Computed values

| Crystal | Space group | Functional | Result |
|---|---|---|---|
| BaCrS2 | P4/nmm | HSE06 | effective hole mass for density of states calculations 1.7 mₑ; valence-band effective DOS at 300 K 5.7e+19 cm^-3 |
| Au4GaSn5 | Immm | r2SCAN | Au 5d partial density of states at the Fermi level per eV per Au atom 0.085; Ga 4s partial density of states at the Fermi level per eV per Ga atom 0.091; Ga 4p partial density of states at the Fermi level per eV per Ga atom 0.43; Sn 5s partial density of states at the Fermi level per eV per Sn atom 0.079; Sn 5p partial density of states at the Fermi level per eV per Sn atom 0.44 |
| NiCuZn$_2$ | #59 | r2SCAN | L* value 78; a* coordinate in CIELAB color space 5; b* value 0.00; C* value in CIELAB color space 5 |
| NbW$_3$S$_8$ | #25 | r2SCAN+rVV10 | optical dielectric constant (real part, 633 nm) 13; imaginary dielectric function ε$_2$(633 nm) 2.9 |
| ordered AgTe$_{0.5}$S$_{1.5}$ | #9 | r2SCAN | distance between the nearest tellurium and sulfur atoms 2.36 angstrom; distance between the nearest silver and sulfur atoms 2.51 angstrom |
| Rb$_2$Se$_2$S | #36 | r2SCAN+rVV10 | rubidium 4p occupation number per atom 6.0; rubidium 4p band centre (filled states only, valence band top at zero) -10.87 eV; selenium 4p occupation number per atom 4.7; selenium 4p band centre (filled states only, valence band top at zero) -1.85 eV; sulfur 3p occupation number per atom 4.3; sulfur 3p band centre (filled states only, valence band top at zero) -3.56 eV |
| Fe$_2$IrZn | #123 | r2SCAN | R at λ = 450 nm 57 %; R at λ = 550 nm 62 %; R at λ = 633 nm 66 %; R at λ = 650 nm 66 % |
| Mn$_6$CoRu | #65 | r2SCAN | mean imaginary dielectric constant ε₂ due to interband transitions at wavelengths of 800 to 2500 nm 33 |